DFT results

1. Hg$_6$Ta$_3$Pd$_2$S$_6$ (mercury tantalum palladium sulfide) in P321: r²SCAN calculated band-gap energy 0.00 eV